Calculated properties

Q: What does DFT (r2SCAN) give for CsTl(SeO4)2 [R-3]?
A: The electron density of states mass is 0.74 m_e, the effective density of conduction states at 300 K is 1.6e+19 per cm³, the distance to the next conduction band is 2.39 eV, the hole mass is 5.4 m_e, the hole density of states mass is 8.2 m_e and the effective density of valence states at 300 K is 5.9e+20 per cm³.

Q: What does DFT (r2SCAN) give for ZrO(SO4) [C2/c]?
A: The electron density of states mass is 7.4 m_e, the effective density of conduction states at 300 K is 5e+20 per cm³, the distance to the next conduction band is 0.00 eV, the hole mass is 5.4 m_e, the hole density of states mass is 9.4 m_e and the effective density of valence states at 300 K is 7.2e+20 per cm³.

Q: What does DFT (r2SCAN) give for scheelite HfGeO4?
A: The electron density of states mass is 2.5 m_e, the effective density of conduction states at 300 K is 1e+20 per cm³, the distance to the next conduction band is 0.63 eV, the hole mass is 3.3 m_e, the hole density of states mass is 9.8 m_e and the effective density of valence states at 300 K is 7.7e+20 per cm³.

Task: estimate the DFT (r2SCAN) result for NaLiIrF6 [P-31c].
Answer: electron density of states mass 6.6 m_e, effective density of conduction states at 300 K 4.3e+20 per cm³, distance to the next conduction band of its spin 0.00 eV, distance to the conduction bottom of the other spin 2.79 eV, hole mass 30 m_e and hole density of states mass 18 m_e

Q: What does r²SCAN+U give for Ni3(P2O7)2 [P1]?
A: The electron density of states mass is 8.8 m_e, the effective density of conduction states at 300 K is 6.6e+20 per cm³, the distance to the next conduction band of its spin is 0.08 eV, the hole mass is 40 m_e, the hole density of states mass is 11 m_e and the effective density of valence states at 300 K is 8.6e+20 per cm³.

Task: estimate the DFT (r2SCAN) result for K3BiPu2O9 [Cm].
Answer: electron density of states mass 9.5 m_e, effective density of conduction states at 300 K 7.4e+20 per cm³, distance to the next conduction band of its spin 0.00 eV, hole mass 32 m_e, hole density of states mass 16 m_e and effective density of valence states at 300 K 1.6e+21 per cm³

Q: What does DFT (r2SCAN) give for Sr4Nb2O9 [P1]?
A: The electron density of states mass is 1.9 m_e, the effective density of conduction states at 300 K is 6.8e+19 per cm³, the distance to the next conduction band is 0.12 eV, the hole mass is 17 m_e, the hole density of states mass is 9.6 m_e and the effective density of valence states at 300 K is 7.4e+20 per cm³.

Task: estimate the DFT (r2SCAN) result for Sr2SeF2 [I4/mmm].
Answer: electron density of states mass 0.66 m_e, effective density of conduction states at 300 K 1.3e+19 per cm³, distance to the next conduction band 0.47 eV, hole mass 0.92 m_e, hole density of states mass 7.7 m_e and effective density of valence states at 300 K 5.4e+20 per cm³

Task: estimate the r²SCAN+U result for CsLiMoF6 [C2].
Answer: electron density of states mass 23 m_e, effective density of conduction states at 300 K 2.8e+21 per cm³, distance to the next conduction band of its spin 2.90 eV, distance to the conduction bottom of the other spin 1.10 eV, hole density of states mass 21 m_e and effective density of valence states at 300 K 2.5e+21 per cm³

Task: estimate the r²SCAN+rVV10 result for KSnSe3 [P-1].
Answer: electron density of states mass 0.62 m_e, effective density of conduction states at 300 K 1.2e+19 per cm³, distance to the next conduction band 0.99 eV, hole mass 1.3 m_e, hole density of states mass 1.6 m_e and effective density of valence states at 300 K 5.1e+19 per cm³

Q: What does DFT (r2SCAN) give for CaZnP [C2/m]?
A: The electron density of states mass is 2.8 m_e, the effective density of conduction states at 300 K is 1.2e+20 per cm³, the distance to the next conduction band is 0.34 eV, the hole mass is 0.76 m_e, the hole density of states mass is 1.4 m_e and the effective density of valence states at 300 K is 3.9e+19 per cm³.

Q: What does DFT (r2SCAN) give for RbTlSnF6 [P-31c]?
A: The electron density of states mass is 1.0 m_e, the effective density of conduction states at 300 K is 2.6e+19 per cm³, the distance to the next conduction band is 1.02 eV, the hole mass is 3.3 m_e, the hole density of states mass is 5.0 m_e and the effective density of valence states at 300 K is 2.8e+20 per cm³.

Task: estimate the DFT (r2SCAN) result for CsRb2Ga9 [I-4m2].
Answer: electron density of states mass 1.1 m_e, effective density of conduction states at 300 K 2.8e+19 per cm³, distance to the next conduction band 0.48 eV, hole mass 0.24 m_e, hole density of states mass 2.3 m_e and effective density of valence states at 300 K 8.9e+19 per cm³

Q: What does r²SCAN+rVV10 give for C7H10F6O3 [P21]?
A: The electron density of states mass is 1.5 m_e, the effective density of conduction states at 300 K is 4.7e+19 per cm³, the distance to the next conduction band is 0.29 eV, the hole mass is 6.9 m_e, the hole density of states mass is 7.5 m_e and the effective density of valence states at 300 K is 5.1e+20 per cm³.

Q: What does r²SCAN+rVV10 give for RbNp2Cl6 [P-1]?
A: The electron density of states mass is 20 m_e, the effective density of conduction states at 300 K is 2.2e+21 per cm³, the distance to the next conduction band of its spin is 0.03 eV, the hole mass is 13 m_e, the hole density of states mass is 9.1 m_e and the effective density of valence states at 300 K is 6.9e+20 per cm³.

Task: estimate the DFT (r2SCAN) result for BaGa2B2O7 [Cmcm].
Answer: electron density of states mass 0.44 m_e, effective density of conduction states at 300 K 7.4e+18 per cm³, distance to the next conduction band 1.96 eV, hole mass 4.5 m_e, hole density of states mass 9.6 m_e and effective density of valence states at 300 K 7.5e+20 per cm³

Task: estimate the r²SCAN+rVV10 result for CeAcN2I [P21/m].
Answer: electron density of states mass 12 m_e, effective density of conduction states at 300 K 1.1e+21 per cm³, distance to the next conduction band 0.00 eV, hole mass 2.0 m_e, hole density of states mass 5.2 m_e and effective density of valence states at 300 K 3e+20 per cm³

Task: estimate the r²SCAN+rVV10 result for Ba3Sb2Se7 [C2/c].
Answer: electron density of states mass 1.8 m_e, effective density of conduction states at 300 K 6.2e+19 per cm³, distance to the next conduction band 0.00 eV, hole mass 4.4 m_e, hole density of states mass 6.0 m_e and effective density of valence states at 300 K 3.7e+20 per cm³

Q: What does r²SCAN+rVV10 give for Mg2SnCl6 [P-31m]?
A: The electron density of states mass is 3.7 m_e, the effective density of conduction states at 300 K is 1.8e+20 per cm³, the distance to the next conduction band is 0.00 eV, the hole mass is 1.0 m_e, the hole density of states mass is 1.6 m_e and the effective density of valence states at 300 K is 5e+19 per cm³.

Task: estimate the r²SCAN+rVV10 result for K2Y4Sn2S11 [P4/ncc].
Answer: electron density of states mass 0.99 m_e, effective density of conduction states at 300 K 2.5e+19 per cm³, distance to the next conduction band 0.00 eV, hole mass 1.9 m_e, hole density of states mass 2.0 m_e and effective density of valence states at 300 K 7.3e+19 per cm³

Q: What does DFT (r2SCAN) give for tetragonal tungsten bronze K2LaNb5O15 [P4/mbm]?
A: The electron density of states mass is 2.8 m_e, the effective density of conduction states at 300 K is 1.2e+20 per cm³, the distance to the next conduction band is 0.00 eV, the hole mass is 3.3 m_e, the hole density of states mass is 5.6 m_e and the effective density of valence states at 300 K is 3.3e+20 per cm³.

Task: estimate the DFT (r2SCAN) result for Ba8Hf3Sb4O24 [I4/mmm].
Answer: electron density of states mass 0.74 m_e, effective density of conduction states at 300 K 1.6e+19 per cm³, distance to the next conduction band 0.26 eV, hole mass 3.0 m_e, hole density of states mass 4.5 m_e and effective density of valence states at 300 K 2.4e+20 per cm³

Task: estimate the DFT (r2SCAN) result for YbAl2As2O7 [R32].
Answer: electron density of states mass 5.0 m_e, effective density of conduction states at 300 K 2.8e+20 per cm³, distance to the next conduction band 0.81 eV and distance to the next valence band 0.01 eV

Q: What does r²SCAN+rVV10 give for Tl5InCl6 [C2/m]?
A: The electron density of states mass is 0.84 m_e, the effective density of conduction states at 300 K is 1.9e+19 per cm³, the distance to the next conduction band is 1.03 eV, the hole mass is 0.62 m_e, the hole density of states mass is 1.1 m_e and the effective density of valence states at 300 K is 2.8e+19 per cm³.

Task: estimate the r²SCAN+rVV10 result for C2H5O6P [P21/c].
Answer: electron density of states mass 14 m_e, effective density of conduction states at 300 K 1.3e+21 per cm³, distance to the next conduction band 0.00 eV, hole mass 14 m_e, hole density of states mass 14 m_e and effective density of valence states at 300 K 1.2e+21 per cm³

Q: What does DFT (r2SCAN) give for Ca3Ce2ZrP6 [C2/m]?
A: The electron density of states mass is 2.3 m_e, the effective density of conduction states at 300 K is 8.8e+19 per cm³, the distance to the next conduction band is 0.01 eV, the hole mass is 0.94 m_e, the hole density of states mass is 1.5 m_e and the effective density of valence states at 300 K is 4.6e+19 per cm³.

Task: estimate the r²SCAN+rVV10 result for BaAgAsSe3 [C2/m].
Answer: electron density of states mass 0.64 m_e, effective density of conduction states at 300 K 1.3e+19 per cm³, distance to the next conduction band 0.36 eV, hole mass 1.3 m_e, hole density of states mass 2.1 m_e and effective density of valence states at 300 K 7.4e+19 per cm³

Task: estimate the DFT (r2SCAN) result for Y3O3Te [R-3].
Answer: electron density of states mass 0.87 m_e, effective density of conduction states at 300 K 2e+19 per cm³, distance to the next conduction band 0.36 eV, hole mass 2.5 m_e, hole density of states mass 7.1 m_e and effective density of valence states at 300 K 4.7e+20 per cm³

Q: What does r²SCAN+U give for Mo5O14 [P-1]?
A: The electron density of states mass is 3.5 m_e, the effective density of conduction states at 300 K is 1.7e+20 per cm³, the distance to the next conduction band of its spin is 0.00 eV, the hole mass is 1.2 m_e, the hole density of states mass is 2.9 m_e and the effective density of valence states at 300 K is 1.2e+20 per cm³.

Task: estimate the DFT (r2SCAN) result for Rb2KOsO4 [I4/mmm].
Answer: electron density of states mass 8.1 m_e, effective density of conduction states at 300 K 5.8e+20 per cm³, distance to the next conduction band of its spin 0.21 eV, hole mass 27 m_e, hole density of states mass 19 m_e and effective density of valence states at 300 K 2.1e+21 per cm³

Task: estimate the DFT (r2SCAN) result for K4Pm3AcO8 [R-3m].
Answer: electron density of states mass 1.5 m_e, effective density of conduction states at 300 K 4.5e+19 per cm³, distance to the next conduction band 0.00 eV, hole mass 1.7 m_e, hole density of states mass 3.1 m_e and effective density of valence states at 300 K 1.4e+20 per cm³

Task: estimate the DFT (r2SCAN) result for Na4Ga3Si3O12Br sodalite.
Answer: electron density of states mass 0.47 m_e, effective density of conduction states at 300 K 8e+18 per cm³, distance to the next conduction band 1.76 eV, hole mass 32 m_e, hole density of states mass 22 m_e and effective density of valence states at 300 K 2.6e+21 per cm³